According to optB88-vdW, tetragonal AlNb2Zr (space group P4/mmm, tetragonal) (remark: doubtful) has an average band velocity magnitude at E_F of 3.343 10⁵ m/s.

According to LDA (VWN), tetragonal Cu2ZrCa (space group P4/mmm, tetragonal) (using the CaZrIr2 cell parameters) (remark: doubtful) has an average band velocity magnitude at E_F of 3.272 10⁵ m/s.

At the v2-sregTM level, L12 Pt3Ag (space group Pm-3m) (-0.8% uniaxial strain along [001]) shows an average band velocity magnitude at E_F of 4.271 10⁵ m/s.

According to WC, orthorhombic CuAuNi2 (space group Cmmm, orthorhombic) (remark: doubtful) has an average band velocity magnitude at E_F of 2.359 10⁵ m/s.

According to BLYP, hcp Au (space group P63/mmc) (remark: doubtful) has an average band velocity magnitude at E_F of 13.49 10⁵ m/s.

According to optB86b-vdW, tetragonal Pt2W (space group I4/mmm, tetragonal) (remark: doubtful) has an average band velocity magnitude at E_F of 2.270 10⁵ m/s.

According to HSE06 hybrid DFT, tetragonal ordered Ta0.5Nb0.5Au (space group P4/mmm, tetragonal) (using the TaNbPd2 cell parameters) (remark: doubtful) has an average band velocity magnitude at E_F of 5.295 10⁵ m/s.

According to AM05, LaTi2Zn (space group P4/mmm) has an average band velocity magnitude at E_F of 2.729 10⁵ m/s.

According to WC, tetragonal Pd2LaMg (space group P4/mmm, tetragonal) has an average band velocity magnitude at E_F of 5.118 10⁵ m/s.

At the DFT (PBEsol) level, cubic SnLa3 (space group Pm-3m, cubic) (remark: doubtful) shows an average band velocity magnitude at E_F of 3.209 10⁵ m/s.

At the MVS level, TiTaNbRh (space group F-43m) (remark: doubtful) shows an average band velocity magnitude at E_F of 2.981 10⁵ m/s.

According to DFT-LDA, monoclinic Au2TlSb (space group Pm, monoclinic) (remark: doubtful) has an average band velocity magnitude at E_F of 8.865 10⁵ m/s.